- cobalt nickel sulfide (CoNi5S8) (F-43m, no. 216), uniaxially strained by +1.6% along [110]: optPBE-vdW density of states within about 0.4 eV of the Fermi energy 0.598 states/eV per atom
- CuIrMo4TaW (Pmm2, no. 25), (010) in-plane biaxial strain of +1%: HISS (remark: doubtful: the average over energy may be far from the value at the Fermi level itself, and can even change the other way) density of states within about 0.2 eV of the Fermi energy 0.609 states/eV per atom
- zirconium titanium vanadium carbide (ZrTi2VC4) (C2/m, no. 12), (001) in-plane biaxial strain of -3.6%, no out-of-plane cell relaxation: r²SCAN (remark: doubtful: the average over energy may be far from the value at the Fermi level itself, and can even change the other way) density of states within about 0.2 eV of the Fermi energy 0.252 states/eV per atom
- cesium copper fluoride (CsCuF3) (P4/mbm, no. 127): MACE-MPA-0 (machine-learned potential) bulk modulus K 22 GPa
- B2 RuV, pressure: 16 GPa: r²SCAN calculated band gap 0.0 eV; vs measured: RuV (CsCl type, Pm-3m) at ambient pressure: band gap 0 eV (a metal, no gap)
- AuAg (P21/m): HSEsol density of states within about 0.2 eV of the Fermi energy 0.240 states/eV per atom, ⟨v_F⟩ 12.78 10⁵ m/s
- Cu2ZnSiSe2Te2 (C2): GGA-PBEsol (remark: without LO-TO splitting) top zone-centre optical mode 375 cm-1
- Mo-Ag compound MoAg (Pm-3m, no. 221): GGA-PBEsol volume per atom 16 Å3/atom
- Fe-Pt-Co-Ni compound Fe3Pt5CoNi (Pm, no. 6): PBEsol+DMFT maximum PM-phase persistent d-shell moment 2.651 Bohr magnetons, highest instantaneous on-site magnetic moment of the d electrons 2.864 Bohr magnetons
- scandium rhodium iridium germanide (Sc3RhIr2Ge3) (Amm2, no. 38): AM05 density of states within about 0.2 eV of the Fermi energy 0.346 states/eV per atom
- tantalum niobium phosphide (TaNb5P6) (R3, no. 146): rev-vdW-DF2 (remark: doubtful: it includes the strain energy of another functional's geometry) heat of formation -0.2 eV atom⁻¹
- S4Se4SiSn3 (P2/m, no. 10): r2SCAN+D3(BJ) volume per atom 24 Å3/atom